Calculated properties

Li3Mn2O5 (P-1) / r²SCAN+U / total magnetic moment per atom 0.00 Bohr magnetons per atom
Hf3InH (Pm-3m) / DFT-PBE / atomic volume 17.6 Å3/atom